| compound | space group | case | theory | remark | result |
|---|---|---|---|---|---|
| NbTa2Mo5 | I4/mmm | - | r²SCAN | - | density of states within about 0.2 eV of the Fermi level 0.473 states/eV per atom |
| BaSrSe2O6 | R-3 | - | SCAN+rVV10 | - | energy of formation -2.07 eV/atom |
| Ti-Rh-Zn-Al compound TiRh₄Zn₂Al | P4/mmm, no. 123 | - | PET-OMat-S (machine-learned potential) | without LO-TO splitting | top optical phonon 304 cm-1 |
| silver cadmium selenide (Ag₂CdSe₄) | I4₁/a, no. 88 | - | r2SCAN+SOC | - | energy of formation -0.12 eV/atom |
| ordered Sn₀.₂Ge₀.₁Si₀.₇ | Imm2, no. 44 | - | DFT-LDA | doubtful: it includes the strain energy of another functional's geometry | energy of formation 0.10 eV/atom |
| AlGaS₂Se | Cm, no. 8 | -0.5% biaxial strain in the (100) plane | r²SCAN | - | calculated band gap 2.43 eV |
| rock-salt YN | Fm-3m | +3% uniaxial strain along [001] | HSE | - | lowest optical phonon at the zone centre (negative if imaginary) 42.38 cm⁻¹ |
| Ca-Ir-Sn compound CaIrSn | P4/nmm, no. 129 | +1.5% biaxial strain in the (001) plane | PET-OMat-S (machine-learned potential) | without LO-TO splitting | top optical phonon 206 cm-1 |